First-principles data

[DFT (r2SCAN)] Zr3As2 (space group Pnma): mass density = 6.96 g/cm³, decomposition energy ΔEd (compound minus competing phases) = -20 meV atom⁻¹, E_coh = 5.76 eV/atom, electronic density of states at the Fermi level N(EF) = 0.52 per eV per atom
[DFT (r2SCAN)] KCaBi (space group P4/nmm): mass density = 3.90 g/cm³, decomposition energy ΔEd (compound minus competing phases) = -76 meV atom⁻¹, E_coh = 2.62 eV/atom
[DFT (r2SCAN)] NiMo (space group P21/m): mass density = 9.97 g/cm³, decomposition energy ΔEd (compound minus competing phases) = 41 meV atom⁻¹, E_coh = 5.14 eV/atom, electronic density of states at the Fermi level N(EF) = 0.89 per eV per atom
[DFT (r2SCAN)] KCN (space group Pmmn): mass density = 1.60 g/cm³, decomposition energy ΔEd (compound minus competing phases) = 121 meV atom⁻¹, E_coh = 4.79 eV/atom; vs experiment: KCN (Fm-3m): density = 1520 kg/m³ (289 K)
[DFT (r2SCAN)] SnRuMgLi (space group F-43m): mass density = 6.45 g/cm³, E_coh = 3.47 eV/atom, electronic density of states at the Fermi level N(EF) = 0.45 per eV per atom
[r²SCAN+rVV10] NiTlCl3 (space group Pm-3m): mass density = 5.62 g/cm³, decomposition energy ΔEd (compound minus competing phases) = 33 meV atom⁻¹, E_coh = 3.38 eV/atom
[DFT (r2SCAN)] Co11Mn4Ge5 (space group R-3m): mass density = 8.87 g/cm³, decomposition energy ΔEd (compound minus competing phases) = 3 meV atom⁻¹, E_coh = 4.44 eV/atom, electronic density of states at the Fermi level N(EF) = 0.37 per eV per atom
[r²SCAN+U+rVV10] MoFeO4Br (space group P4/nmm): mass density = 3.98 g/cm³, decomposition energy ΔEd (compound minus competing phases) = 20 meV atom⁻¹
[DFT (r2SCAN)] Th3Pd2O8 (space group I4/mmm): mass density = 9.44 g/cm³, decomposition energy ΔEd (compound minus competing phases) = 81 meV atom⁻¹, E_coh = 6.75 eV/atom
[DFT (r2SCAN)] CeB4C2 (space group I4/mmm): mass density = 5.80 g/cm³, decomposition energy ΔEd (compound minus competing phases) = 248 meV atom⁻¹, E_coh = 6.51 eV/atom, electronic density of states at the Fermi level N(EF) = 0.35 per eV per atom
[DFT (r2SCAN)] NiLi2N (space group P6/mmm): mass density = 3.37 g/cm³, E_coh = 3.54 eV/atom, electronic density of states at the Fermi level N(EF) = 0.129 per eV per atom
[r²SCAN+rVV10] Al2BiSbO6 (space group Pcc2): mass density = 6.22 g/cm³, decomposition energy ΔEd (compound minus competing phases) = 74 meV atom⁻¹, E_coh = 5.32 eV/atom